Computed values

compound; symmetry; functional; remark; ω_max(Γ) [1/cm]
TaB12; Fm-3m; BEEF-vdW; without LO-TO splitting; 1138